Calculated properties

(100) Cs<sub>2</sub>SrPb<sub>2</sub>Se<sub>4</sub> surface [C2/m], 8.3 Å thin film | HSE03 | computed energy band gap: 2.02 eV
zirconium monofluoride (ZrF) [P4<sub>2</sub>/mmc] | MS2 | computed energy band gap: 0.00 eV
Hf<sub>4</sub>Te<sub>3</sub>Se [C2] | N12-SX | computed energy band gap: 0.00 eV
Au4In2Sb [R-3m], (11-20) surface, 5.4 Å film | HSE12 | computed energy band gap: 0.00 eV
Pt<sub>2</sub>Ni<sub>5</sub>Al<sub>7</sub> [P2/m] | PBEsol+DMFT | computed energy band gap: 0.00 eV
W<sub>2</sub>PtPd<sub>3</sub>, slab cut parallel to the (110) plane, ≈9-Å-thick layer with the outermost Pd substituted by Cu, indices in the ordered crystal's lattice basis | HSE06 hybrid DFT | computed energy band gap: 0.00 eV
(110) Ta<sub>2</sub>CN surface [Cmc2<sub>1</sub>], 12.4 Å thin film | DFT (PBEsol) | computed energy band gap: 0.00 eV
Mg2CdTe3 [Cc], (010) surface, 20.5 Å film | HISS | computed energy band gap: 3.13 eV
(010) CuAlSSe surface [Cc], 3.8 Å thin film | HSE06 hybrid DFT | computed energy band gap: 3.65 eV
(010) HfNb<sub>11</sub> surface [Cmmm], 13.9 Å thin film | PBEsol+DMFT | computed energy band gap: 0.00 eV
TiV3C2AsP [Cm] | HSE06 hybrid DFT | computed energy band gap: 0.00 eV
Ag2GaBO4 [I-4], (100) surface, 4.8 Å film | HSE06 hybrid DFT | computed energy band gap: 2.30 eV
Ca<sub>2</sub>Cu<sub>3</sub>, slab cut parallel to the (10-10) plane, around 11 angstroms thick, outermost calcium swapped out for strontium | WC | computed energy band gap: 0.00 eV
(010) Ag<sub>5</sub>Al surface [Cmmm], 6.0 Å thin film | HISS | computed energy band gap: 0.00 eV
Al2Ga3NP4 [C2] | DFT-LDA | computed energy band gap: 1.46 eV
As<sub>2</sub>Sb<sub>2</sub>Se<sub>3</sub> [C2/m] | r2SCAN+rVV10 | computed energy band gap: 0.00 eV